Computed values

* amorphous InGaZnO4 quenched at 270 K/ps, Ga atom (neighbours O at 1.79, 1.85, 1.87 and 1.89 Å; nearest metal Zn at 3.12 Å; 4.51 Å from the defect) at an O vacancy (charge +1; the missing O was bonded to 1 In, 1 Ga and 2 Zn; nearest metals Ga at 1.9 Å, In at 2.2 Å, Zn at 2.4 Å, Zn at 2.6 Å and Ga at 3.4 Å): r2SCAN meta-GGA (remark: not checked against measurements; a learned potential made the glass; this method's Ga and In couplings were 30 to 70% too small in two measured radicals; the isotropic part lacks core polarization; this form is never the stable one in HSE06) ⁶⁹Ga isotropic HFC constant 61.2 MHz, principal ⁶⁹Ga hyperfine coupling constant of smallest magnitude 58.5 MHz, principal value of A(⁶⁹Ga) with the second-largest magnitude 58.6 MHz, largest-magnitude principal value of the ⁶⁹Ga hyperfine tensor 66.3 MHz
* non-crystalline Ga2O3, Ga atom (neighbours O at 1.82, 1.85, 1.86 and 1.91 Å; nearest metal Ga at 3.01 Å; 4.0 Å from the defect) at an O vacancy holding one H (charge 0; as H on metal; the missing O was bonded to 3 Ga; nearest metals Ga at 1.8 Å, Ga at 2.0 Å, Ga at 2.6 Å, Ga at 2.7 Å and Ga at 3.0 Å): LAK on r2SCAN geometries (remark: not checked against measurements; a learned potential made the glass; it may ionize in a larger cell; the isotropic part lacks core polarization; this form is never the stable one in HSE06) ⁶⁹Ga isotropic HFC constant 112 MHz, principal ⁶⁹Ga hyperfine coupling constant of smallest magnitude 110 MHz, principal value of A(⁶⁹Ga) with the second-largest magnitude 111 MHz, largest-magnitude principal value of the ⁶⁹Ga hyperfine tensor 114 MHz
* amorphous In-Ga oxide (In:Ga = 1:5), Ga atom (neighbours O at 1.83, 1.85 and 1.90 Å; nearest metal Ga at 3.15 Å; 1.72 Å from the defect) at an O vacancy (charge +1; the missing O was bonded to 3 Ga; nearest metals Ga at 1.7 Å, Ga at 1.8 Å, Ga at 2.3 Å, Ga at 2.7 Å and Ga at 3.4 Å): r2SCAN meta-GGA (remark: not checked against measurements; a learned potential made the glass; the structure isn't a minimum in HSE06; this method's Ga and In couplings were 30 to 70% too small in two measured radicals; the isotropic part lacks core polarization; this form is never the stable one in HSE06) ⁶⁹Ga isotropic HFC constant 759 MHz, principal ⁶⁹Ga hyperfine coupling constant of smallest magnitude 718 MHz, principal value of A(⁶⁹Ga) with the second-largest magnitude 721 MHz, largest-magnitude principal value of the ⁶⁹Ga hyperfine tensor 839 MHz
* amorphous In-Ga-Zn oxide (In:Ga:Zn = 1:4:1), Ga atom (neighbours O at 1.80, 1.84 and 1.87 Å; nearest metal Ga at 2.94 Å; 1.86 Å from the defect) with the most spin in its sphere at an O vacancy (charge +1; the missing O was bonded to 1 In and 2 Ga; nearest metals Ga at 1.8 Å, Ga at 1.9 Å, In at 2.2 Å, Ga at 3.0 Å and Ga at 3.2 Å): r2SCAN meta-GGA (remark: not checked against measurements; a learned potential made the glass; this method's Ga and In couplings were 30 to 70% too small in two measured radicals; the isotropic part lacks core polarization; this form is never the stable one in HSE06) ⁶⁹Ga isotropic HFC constant 1139 MHz, principal ⁶⁹Ga hyperfine coupling constant of smallest magnitude 1078 MHz, principal value of A(⁶⁹Ga) with the second-largest magnitude 1080 MHz, largest-magnitude principal value of the ⁶⁹Ga hyperfine tensor 1260 MHz